First-principles data

## InAlP$_2$ (P-4m2) with Se replacing 3.12% of the P atoms, i.e. 6.8×10²⁰ Se atoms per cm³, atomically ordered alloy, neutral dopants on a regular lattice, r2SCAN cell of the dopant-free crystal, SOC off
TASK on r²SCAN geometries results
remark: not checked against measurements
dopant scattering potential for electrons (rms matrix element times cell volume, between states 1.11 Å⁻¹ apart and 0.14 eV from the band edge): 90 eV Å³

## Zn$_2$SnO$_4$ (P$_{4122}$) with Ga/(Ga+Zn) = 3.12% (7.7×10²⁰ cm⁻³), neutral dopants periodically arranged on sites of symmetry 2 with 6-fold oxygen coordination, undoped lattice constants from r2SCAN, SOC omitted
r²SCAN results
remark: not checked against measurements; another form is close in energy, and other methods may prefer it
dopant scattering potential for electrons (rms matrix element times cell volume, between states 0.63 Å⁻¹ apart and 1.11 eV from the band edge): 46 eV Å³

## In-doped MgZnO$_2$ (Pmc2₁), 6.25% In_Zn, 1.3×10²¹ cm⁻³, atomically ordered alloy, neutral dopants on a regular lattice, r2SCAN cell of the dopant-free crystal, SOC off
r²SCAN results
remark: not checked against measurements
dopant scattering potential for electrons (rms matrix element times cell volume, between states 0.74 Å⁻¹ apart and 1.26 eV from the band edge): 160 eV Å³

## Al-doped MgZnO$_2$ (Pmc2₁), 6.25% Al_Mg, 1.3×10²¹ cm⁻³, atomically ordered alloy, neutral dopants on a regular lattice, r2SCAN cell of the dopant-free crystal, SOC off
r²SCAN results
remark: not checked against measurements
dopant scattering potential for electrons (rms matrix element times cell volume, between states 0.74 Å⁻¹ apart and 1.26 eV from the band edge): 27 eV Å³

## 2H-WS2 (P63/mmc) with Te on 6.25% of the S sites (2.3×10²¹ cm⁻³), bulk layered crystal, periodic array of neutral dopants, at the undoped r2SCAN+rVV10 lattice, no spin-orbit coupling
r²SCAN on r²SCAN+rVV10 geometries results
remark: not checked against measurements
dopant scattering potential for electrons (rms matrix element times cell volume, between states 1.14 Å⁻¹ apart and 0.01 eV from the band edge): 17 eV Å³